hexagonal Y2O2S in P-3m1 was studied in DFT (r2SCAN), where its G equals 70.7 GPa, its Young's modulus E equals 179 GPa, its Poisson's ratio ν equals 0.26, its crystal density equals 4.89 g/cc, its bulk modulus B equals 126 GPa and its universal elastic anisotropy (AU) equals 0.12. Experimentally, Y2O2S (P-3m1) has a density of 4.86 g/cm³.